{"formula": "Rh₃TiZr₂", "sg": "Immm, orthorhombic", "xc": "PET-OMat-S (machine-learned potential)", "lowest q = 0 optical phonon frequency ν_opt (minus sign if imaginary) [1/cm]": 83.90}
{"formula": "RhW₄MoTa₆", "sg": "Imm2, orthorhombic", "xc": "SevenNet-l3i5 (machine-learned potential)", "lowest q = 0 optical phonon frequency ν_opt (minus sign if imaginary) [1/cm]": 63.21}